Calculated properties

L12-ordered CoPt₃, Pd-for-Pt substitution (Pd_Pt), 1 out of 24
functional: r²SCAN
lattice constant a: 3.869 Å
mean distance from the doped site to its 12 nearest neighbours: 2.735 Å
change in volume per atom: -0.096 %

(010)-oriented CuMnBiSe₃ surface (P2₁/m), thickness t = 7.9 Å
functional: HSE06
remark: not the ground state
ionization potential: 5.69 eV

Ca₂RuAlO₆ (Fm-3m)
functional: HSE06
remark: not the ground state
net magnetic moment: 0.30 μB per atom

RhCoPt2 (R-3m), (11-20) surface, 6.7 Å film
functional: r²SCAN
remark: doubtful
work function: 4.79 eV

WMoS₃Se (Pmc2₁), two-dimensional structure, 3 ML
functional: rVV10
cleavage energy: 0.50 J/m²

TiS (P-6m2), Au substituting for Ti, 1 in 18
functional: SG4
remark: doubtful: it includes the strain energy of another functional's geometry
substitution energy: 4.68 eV

Zr4InC2Se (P-6m2), neutral Zr vacancy (site 1 of 2), 32-atom cell
functional: r²SCAN
density of states within about 0.4 eV of the Fermi level: 0.301 states/eV per atom

rock-salt baria, Ge-for-O substitution (Ge_O), 1 out of 27
functional: r²SCAN
lattice constant a: 5.593 Å
mean distance from the doped site to its 6 nearest neighbours: 3.062 Å
change in volume per atom: 2.698 %

(11-20)-oriented Pb₃Sn₂Se₄Te surface (R3m), thickness t = 6.5 Å
functional: r²SCAN
electron affinity: 3.92 eV

(001)-oriented PdCu₂ surface (I4/mmm), thickness t = 13.4 Å
functional: vdW-DF-cx
remark: doubtful: it includes the strain energy of another functional's geometry
surface energy: 2.24 J/m²

indium gallium zinc oxide (InGaZnO₄) (R3m)
functional: HSE06
calculated widest gap near the Fermi level: 2.998 eV
calculated gap between filled and empty levels: 2.998 eV
measured: InGaZnO4 (R-3m): band gap = 3.5 eV (single crystal)

HfNi₆Si₆ (P6/mmm)
functional: SevenNet-0 (machine-learned potential)
shear modulus (Hill average): 59.08 GPa
Young's modulus (Hill average): 159.8 GPa
elastic constant C11: 225.8 GPa
elastic constant C12: 131.7 GPa
elastic constant C13: 137.2 GPa
elastic constant C33: 421.9 GPa

(110)-oriented MgSc₃Ni₂ surface (P4/mmm), thickness t = 6.7 Å
functional: r2SCAN+rVV10
surface energy: 1.41 J/m²

cobalt monosilicide (CoSi) (Pnma), (100) surface, thickness t = 10.6 Å
functional: HSE06
remark: doubtful: it includes the strain energy of another functional's geometry
surface energy: 2.24 J/m²

(10-11)-oriented RuRh surface (P-3m1), thickness t = 9.0 Å
functional: PBEsol
calculated band gap: 0.00 eV

Ti₂VSi₂ (P4/mbm)
functional: r²SCAN
formation energy: -0.74 eV per atom